First-principles data

[r2SCAN] CoIn2 [I4/mcm], (101) surface, 6.3 Å film (remark: doubtful: the cells may differ in a second way, such as a distortion that only some of them made, so their differences needn't come from the stated change): net moment = 0.4 μB/atom
[PBEsol] Ba6SiGeO2 [I-42m] (remark: doubtful: the cell and its end members may not have kept one structure): energy of mixing from Ba3GeO and Ba3SiO in the I4/mcm structure = 0.048 meV/atom